Computed values

compound & space group & system & theory & remark & formation energy from the elements [eV atom⁻¹] \\
\hline
hexagonal Ga3 Mg3 Ni2 Pd1 & P-6, No. 174 & - & HSE06 & doubtful: it includes the strain energy of another functional's geometry & -0.44 \\
monoclinic Ag4 As1 Sb3 Se4 & Pm, No. 6 & - & PBEsol & - & -0.04 \\
tetragonal As5 Hf1 La4 & I4, No. 79 & - & PET-OMat-S (machine-learned potential) & - & -1.40 \\
monoclinic Ag4 As3 Sb1 Se4 & Pm, No. 6 & - & LDA & doubtful: it includes the strain energy of another functional's geometry & 0.07 \\
trigonal Au1 Ni1 Sb1 Sn1 & P3m1, No. 156 & - & HSE06 & doubtful: it includes the strain energy of another functional's geometry & -0.22 \\
rhombohedral Co1 Mg1 O3 & R-3, No. 148 & - & r2SCAN & - & -1.84 \\
Y2O2Cl5 & Cmmm & - & r2SCAN & - & -1.75 \\
tetragonal Fe1 Ni2 Rh1 & P4/mmm, No. 123 & - & HSE06 & doubtful: it includes the strain energy of another functional's geometry & -0.28 \\
trigonal Pb6 Se5 Te1 & P-3m1, No. 164 & - & MS0 & doubtful: it includes the strain energy of another functional's geometry & -0.48 \\
Mg4ZnIn5 & P4/mmm & - & PET-OMat-S (machine-learned potential) & doubtful: it relaxed to a cell whose proportions differ from the given one's by over 8% & -0.06 \\
tetragonal Ni4 Sc5 Zn1 & P4/mmm, No. 123 & - & HSE06 & doubtful: it includes the strain energy of another functional's geometry & -0.48 \\
LuScCu2O2SeS & Imm2 & - & PBEsol & - & -1.94 \\
Hf2Ti2Se5Te3 & Pm & sheet, 1 layer & HSE06+D3(BJ) & doubtful: it includes the strain energy of another functional's geometry & -1.02 \\
cubic Cl6 Li1 Lu1 Rb2 & Fm-3m, No. 225 & - & LDA & doubtful: it includes the strain energy of another functional's geometry & -2.28 \\
tetragonal Cs1 O4 Os1 Rb1 & I-4, No. 82 & - & mBEEF & doubtful: it includes the strain energy of another functional's geometry & -1.49 \\
TiPdSi & P-62m & - & PET-MAD-S 1.6 (machine-learned potential) & - & -0.84 \\